DFT results

r2SCAN+SOC run on tetragonal Ca3Ag2(100) slab (P4/mbm), 12.0 Å thick film finished: mean density of states in a window of roughly ±0.2 eV centred on EF = 0.648 states/eV per atom